DFT results

HSE06 hybrid DFT run on α-aluminum(III) oxide (R-3c), pair made of a H interstitial defect and an Al vacancy defect, charge 0, spin 1, about C1 symmetry, nucleus: O with 3 Al at 1.80 to 1.88 Å, 2.8 Å from the atom with the most spin (remark: the ground state is unsure) finished: isotropic ¹⁷O hyperfine coupling a = -6.10 MHz, axial ¹⁷O hyperfine coupling b (A∥ = a + 2b) = -3.73 MHz, quadrupole coupling eQVzz/h of ¹⁷O = -1.79 MHz, field-gradient asymmetry η = 0.88, net spin on the atom (in its Voronoi cell) = 0.051 electrons, net s spin on the atom (in its PAW sphere) = 0.002 electrons
HSE06 hybrid DFT run on alpha-quartz silicon(IV) oxide (P3₂21), pair made of a C dopant on a Si site and a C dopant on an O site, charge -1, spin 1/2, about C1 symmetry, nucleus: O with 1 C at 1.41 Å and 1 Si at 1.62 Å, 2.45 Å from the atom with the most spin (remark: this charge is never the stable one) finished: isotropic ¹⁷O hyperfine coupling a = -23.6 MHz, axial ¹⁷O hyperfine coupling b (A∥ = a + 2b) = -3.97 MHz, quadrupole coupling eQVzz/h of ¹⁷O = -9.93 MHz, field-gradient asymmetry η = 0.21, net spin on the atom (in its Voronoi cell) = 0.025 electrons, net s spin on the atom (in its PAW sphere) = 0.003 electrons
r2SCAN on HSE06 geometries run on monoclinic hafnium(IV) oxide (P2₁/c), La dopant on a Hf site, charge +2, spin 3/2, about C1 symmetry, nucleus: O with 3 Hf at 2.09 to 2.24 Å and 1 O at 2.31 Å, 5.25 Å from the atom with the most spin (remark: a lower, rearranged state exists; in a test radical the isotropic part was over 25% off the all-electron value) finished: isotropic ¹⁷O hyperfine coupling a = -22.7 MHz, axial ¹⁷O hyperfine coupling b (A∥ = a + 2b) = -20.9 MHz